We ran r²SCAN on cesium manganese chloride (No. 221) and found that its largest local spin magnetic moment μ_spin is 4.455 Bohr magnetons.
When the (11-20) surface of Co3PdNi2 (P-6m2) (5.1 Å film) is calculated with PBEsol, the electron work function is 4.57 eV.
When Co4Cu (P-6m2) is calculated with PBEsol, the c13 is 120.5 GPa, the c33 is 399.4 GPa, the c44 is 82.65 GPa, the largest local spin magnetic moment μ_spin is 1.595 Bohr magnetons and the Poisson's ratio ν_H in the Hill approximation is 0.317.
When the Ga2HgPo4 (101) surface (No. 121) (slab thickness = 11.0 Å) is calculated with HISS+SOC, the computed minimum vertical band gap is 0.748 eV.
We ran TM on In-site Tl (Tl_In) in TaInMn2O6 (No. 146) (1 out of 4) and found that its computed largest E_g near the Fermi energy is 0.609 eV and its computed E_LUMO − E_HOMO is 0.609 eV.
When a neutral missing Mg atom (v_Mg) in SnMgRbCs (No. 38) (calculated in a cell of 32 atoms) is calculated with HSE06, the computed largest E_g near the Fermi energy is 0.350 eV, the computed E_LUMO − E_HOMO is 0.350 eV, the total spin magnetic moment of the cell is 2 Bohr magnetons and the largest local spin magnetic moment μ_spin is 0.307 Bohr magnetons.
We ran r²SCAN on the thenardite-type cadmium orthosilicate (001) surface (slab thickness = 8.9 Å) and found that its valence band maximum below the vacuum level is 6.97 eV.
When a neutral missing Cs atom (v_Cs) (next to 2 H) in Cs4TeHI (No. 107) (35-site supercell, all Δμ = 0 relative to the elemental phases) is calculated with HSE06 (remark: doubtful: it includes the strain energy of another functional's geometry), the E_form is 2.52 eV.